Computed values

According to r2SCAN+rVV10//rev-vdW-DF2, RhCl(CO)2* + H* -> Rh(CO)2* + HCl* on Rh (100) (remark: the same calculation in rev-vdW-DF2 missed its lab check; close to its periodic image, so may depend on the cell's size; the path's real top is probably higher; only an estimate, as no saddle converged; a reactant or product has no intact minimum) has an activation energy relative to the separately adsorbed reactants of 1.68 eV. At the RPBE//rev-vdW-DF2 level, the reaction MoCp2Cl2* + BH2* → MoCp2Cl* + BH2Cl* on Mo(110) (remark: further bonds break past the saddle) shows an activation energy relative to the separately adsorbed reactants of 1.05 eV. According to r2SCAN+rVV10//rev-vdW-DF2, the reaction Ru(EtCp)2* + O* → Ru(EtCp)* + cyclo[C(CH2CH3)(O)CHCHCHCH]* on Ru(10-15) precovered with 5.9 O per nm² (A = 1.69 nm²) (remark: the same calculation in rev-vdW-DF2 missed its lab check on clean surfaces' barriers; the layer rearranges into a higher form than its reference, and a lower one may exist; an adsorbate's ring lies on the surface, and has nearly left its metal; an adsorbed state may be short-lived; the search may have missed a lower arrangement of the layer; only an estimate, as no saddle converged) has an activation energy relative to the separately adsorbed reactants of 2.42 eV. According to rev-vdW-DF2, the reaction CH2C(O)O* + O* → CHC(O)O* + OH* on Ir(100) (remark: this method missed its lab check) has an activation energy relative to the separately adsorbed reactants of 1.17 eV.